DFT results

amorphous SiO2 with 4.1 OH per nm², band of the symmetric Si-Cl stretch of Cl bonded to Si (the higher in wavenumber of 2 such; one mode per cell) at the reacting site after the step O-H* + Si2Cl6 → O-Si(SiCl3)Cl2* + HCl (SiCl3 = trichlorosilyl), 1.5 nm² cell | PBEsol (remark: such values missed their lab check in r2SCAN+rVV10; one small patch, and a learned potential made the glass; the product may have lower forms; less sure, as it couples to atoms that were held) | wave number (harmonic) 468 cm⁻¹